DFT results

At the vdW-DF-C09 level, a slab cut parallel to the (0001) plane of intermetallic Mn₃Sn (approx. thickness 8 Å, Ti instead of the outermost Mn) (remark: doubtful) shows a magnetic moment of 0.46 μB/atom. According to DFT-r2SCAN, rock-salt MgSe (Fm-3m) has a lattice constant a of 5.464 Å, a density of 4.205 g/cm³, a mean distance to the nearest neighbour of 2.732 Å and a mean distance from Mg to its 6 nearest neighbours of 2.732 Å. Measurements on MgSe (Fm-3m) find a = 5.45 Å (rock-salt, 298 K) and a density of 4.2 g/cm³ (rock salt). According to DFT-r2SCAN, a neutral Fe monovacancy (next to 4 Fe and 4 Mn) in intermetallic MnFe₃ (P4/mmm) (calculated in a cell of 32 atoms) has a density of states within about 0.4 eV of the Fermi level of 0.754 states/eV per atom, a spin polarisation near the Fermi level of 12.44 %, a net spin moment of the cell of 62.43 μB and a largest spin moment on one atom of 2.764 μB. At the rev-vdW-DF2 level, a neutral Ga interstitial in InGa2As3 (P1) (24-atom cell, from the pure elements) (remark: doubtful: it includes the strain energy of another functional's geometry) shows a formation energy of 2.38 eV.